When B at an interstitial site in ZrO<sub>2</sub> (Pca2<sub>1</sub>) is calculated with r²SCAN with HSE06 band edges (remark: a lower state may be missing; such peaks were too low in GaN), the emission maximum assuming radiative hole capture by a center of charge -1 is 3.01 eV.
When a Zn atom (bonded to 5 O; 3.65 Å from the defect) at an O vacancy holding one H (charge +1; as H on metal; the missing O was bonded to 2 In and 2 Zn; nearest metals Zn at 1.9 Å, In at 2.1 Å, In at 2.3 Å, Zn at 2.9 Å and Zn at 3.5 Å) in amorphous In-Zn oxide (In:Zn = 1:2) is calculated with HSE06 on r²SCAN geometries (remark: such values missed their lab check; a learned potential made the glass), the ⁶⁷Zn C_Q is -17.2 MHz.
We ran HSE06 (relaxed in HSE06) on substitutional N at the O site in a-InGaZnO with In:Ga:Zn = 1:1:4 (at an O site originally bonded to Zn at 1.90 Å, Zn at 1.91 Å, In at 2.07 Å, Fermi level at the conduction band minimum, against ½N2 and ½O2) (remark: a learned potential made the glass; not checked against measurements, and a related check on crystals missed; one site in one model; may include the glass's own relaxation) and found that its defect formation energy E^f[X^q] for q = 0 is 4.43 eV and its defect formation energy E^f[X^q] for q = -1 is 3.68 eV.
When the reaction Si-N + H2O → Si-OH + H-N of one molecule with one Si-N bond in silicon-rich hydrogenated amorphous silicon nitride (SiN:H) with 13% H (modelled as Si52N56H16) (at one 1.78 Å bond picked for a low transition state, with the attacked Si bonded to 3 N and 1 Si, and the leaving N to 3 Si at angles of 103° and 113° to the bond) is calculated with r²SCAN+rVV10 (remark: the glass is a bond-switching model), the ZPE correction to the energy of the unreacted molecule next to the bond (relative to the free gas and bare glass) is 0.11 eV, the zero-point energy correction to the transition-state energy relative to the free gas and the empty glass is -0.01 eV and the ΔZPE of reaction (vs. free molecule + bare glass) is 0.12 eV.